rev-vdW-DF2 gives Br-doped Ta(110) (one substitutional dopant, site 4.6 Å below the surface) (remark: this method missed its lab check on pure metals) a substitution energy (Br taken from gaseous HBr minus ½ H2, Ta returned to solid Ta) of 2.12 eV.
r2SCAN with HSE06 band edges predicts that Cu in an interstitial position (Cuᵢ) in B-tantala (C2/c) (growth conditions chosen to minimise the dopant's formation energy, Cu chemical potential 0 eV referenced to the element) (remark: a lower state may be missing; not checked against measurements) has a formation energy with Fermi level at valence band top (charge +3) of -5.75 eV, a formation energy with Fermi level at valence band top (charge +2) of -4.43 eV, a formation energy with Fermi level at valence band top (charge +1) of -2.03 eV and a formation energy with Fermi level in mid gap of 0.31 eV.
PBEsol on HSE06 geometries predicts that an O–H defect pair (Oᵢ–Hᵢ) in zinc-blende Si₀.₅Ge₀.₅ (an ordered alloy, charge 0, spin 1/2, about Cs symmetry, nucleus: Si with 4 Ge at 2.40 Å, 5.98 Å from the atom with the most spin) (remark: this charge is never the stable one) has a net spin on the atom (in its Voronoi cell) of 0.024 electrons.
TASK gives H_i near the SiO₂/4H-SiC interface, polar (0001) and (000-1) faces (4.1 Å into the amorphous SiO2 from interface 2, the C face, (000-1), of 4H-SiC against SiO2, bonded to 1 O at charge +1, bonded to 1 Si at charge -1) (remark: one site in one model; the same calculation in HSE06 missed its lab check) an effective correlation energy U (charge 0) of -1.35 eV.
binary-encounter-Bethe (BEB) theory on Hartree-Fock orbitals with an ωB97M-V threshold predicts that gaseous LuOCl (name: chlorooxolutetium) (remark: not checked against measurements; Hartree-Fock's electronic state may differ from DFT's) has a total electron-impact ionization cross section at 70 eV of 9.44 Å², a total electron-impact ionization cross section at 100 eV of 9.32 Å², a total electron-impact ionization cross section at 200 eV of 7.75 Å², a total electron-impact ionization cross section at 500 eV of 4.95 Å² and a total electron-impact ionization cross section at 1000 eV of 3.21 Å².
rev-vdW-DF2 gives the band of the Si-O stretch of OH bonded to Si (mixed with the motion of the slab's own bonds; one mode per cell) at the reacting site after the step O-HfCl3* + H2S → O-HfCl2(SH)* + HCl (earlier: HfCl4 binds at O-H and loses Cl as HCl) on OH-terminated α-cristobalite SiO₂(101) with 4.9 single Si-OH groups per nm² (in-plane cell area of 1.6 nm²) (remark: such values missed their lab check in r2SCAN+rVV10; the product may have lower forms) a harmonic wavenumber of 921 cm-1.
r2SCAN+rVV10 predicts that initially bare monoclinic HfO2(-111), after replacing 1.5 O per nm² by 2 Br each (1.31 nm² cell) (remark: from a provisional projection) has a mean ICOHP of the intact back bonds to O before the modification (surface Hf bonded to 1 Br of the added atoms) of -4.36 eV and a mean ICOHP of the intact back bonds to O after the modification (surface Hf bonded to 1 Br of the added atoms) of -4.42 eV.
ωB97X-D3(BJ) gives the gas-phase reaction MoO2Br2 + Si(OH)2(OSiH3)2 → MoO(OSi(OH)(OSiH3)2)(OH)Br2 (second reactant: a molecular model of a geminal silanol; surface modeled: silica) an activation entropy at 298 K and 1 bar (from separated reactants, singlet path) of -220.6 J/(mol K) and a zero-point contribution to the activation enthalpy (from separated reactants, singlet path) of -3.9 kJ/mol.
r2SCAN+rVV10 predicts that the reaction Si-Si + HF → Si-F + H-Si of one molecule with one Si-Si bond in silicon-rich hydrogenated amorphous silicon nitride (SiN:H) with 13% H (modelled as Si52N56H16) (at one 2.6 Å bond picked for a low transition state, with the attacked Si bonded to 2 N and 2 Si, and the leaving Si to 1 N and 3 Si at angles of 109°, 112° and 126° to the bond, before the molecule comes) (remark: the glass is a bond-switching model) has a Bader charge of the attacked Si of 1.58 e and a Bader charge of the leaving Si of 0.91 e.
ωB97M-V//ωB97X-D3(BJ) gives the gas-phase ion-pair formation e⁻ + GeMe2I2 → GeMeI2⁻ + CH3⁺ + e⁻ (remark: not checked against measurements) a thermochemical threshold energy at 0 K of 9.80 eV.
r2SCAN-D4//ωB97X-D3(BJ) predicts that the gas-phase dissociative electron attachment e⁻ + SH(OiPr) → S(OiPr) + H⁻ (remark: not checked against measurements) has a thermochemical threshold energy at 0 K of 2.42 eV.
scalar-relativistic r2SCAN predicts that an isolated pair of neutral Na and Al atoms (lowest electronic state found, spin-unrestricted) has a net number of unpaired spins (2.4 Å apart) of 2 and a net number of unpaired spins (2.6 Å apart) of 2.